Formula & Space group & System & Method & Remark & Result \\
\hline
MoN & Pnma, orthorhombic & interstitial bromine ($\mathrm{Br_{i}}$) diffusion, Br kicks out a host N in its rest configuration, highest-energy saddle point for 3D diffusion, 6×N and 4×Mo around Br, displaced host N and Mo & r²SCAN & rough, from a coarse k-mesh & relaxation volume 28.8 Å³ \\
rhombohedral LaAlO3 & R-3c & interstitial He, in the lowest form on its migration path & HSE06 & rough, as the host's stress is far from linear; depends on the cell's size; not checked against measurements & relaxation volume (charge 0) 5.9 Å³ \\
monoclinic HfO2 & P21/c & Al on Hf's site next to La on Hf's site, in its lowest form at each charge & HSE06 & not checked against measurements & relaxation volume (charge -2, Fermi level at the valence band top) 9.4 Å³; relaxation volume (charge -2, Fermi level at the conduction band bottom) 9.3 Å³; slope of the formation energy with tensile biaxial strain in the (001) plane (charge -2, Fermi level at the valence band top) -133 meV/%; slope of the formation energy with tensile strain under uniaxial stress along [100] (charge -2, Fermi level at the valence band top) -134 meV/% \\
zinc-blende ZnS & F-43m & interstitial Ni, in the lowest form on its migration path & HSE06 & not checked against measurements & relaxation volume (charge 0) 6.7 Å³ \\
wurtzite ZnO & P6$_3$mc, hexagonal & $\mathrm{Vac_{O}}$–$\mathrm{S_{O}}$ center, in the most stable geometry along its diffusion pathway & HSE06 & a rival form or path lies close; not checked against measurements & relaxation volume (charge +2, Fermi level at the valence band top) 25.9 Å³; relaxation volume (charge +2, Fermi level at the conduction band bottom) 31.1 Å³ \\
4H-SiC & - & $\mathrm{Be_{Si}}$–$\mathrm{B_{C}}$ center, ground-state structure at each charge state q & r²SCAN & the pair may not be bound; not checked against measurements & relaxation volume (charge -3, Fermi level at the valence band top) 4.8 Å³; relaxation volume (charge -3, Fermi level at the conduction band bottom) 3.7 Å³; slope of the formation energy with tensile biaxial strain in the (001) plane (charge -3, Fermi level at the valence band top) -29 meV/%; slope of the formation energy with tensile strain under uniaxial stress along [100] (charge -3, Fermi level at the valence band top, minimum over orientations) -13 meV/%; slope of the formation energy with tensile strain under uniaxial stress along [100] (charge -3, Fermi level at the valence band top, maximum over orientations) -11 meV/% \\
zinc-blende GaP & F-43m, cubic & $\mathrm{Vac_{P}}$–$\mathrm{As_{P}}$ center, in the most stable geometry along its diffusion pathway & GGA-PBEsol & not checked against measurements & relaxation volume (charge +1, Fermi level at the valence band top) -3.6 Å³; relaxation volume (charge +1, Fermi level at the conduction band bottom) -7.0 Å³ \\
zinc-blende AlAs & F-43m & interstitial Ca, in the lowest form on its migration path & r²SCAN & not checked against measurements & relaxation volume (charge +2, Fermi level at the valence band top) 23.2 Å³; relaxation volume (charge +2, Fermi level at the conduction band bottom) 16.9 Å³ \\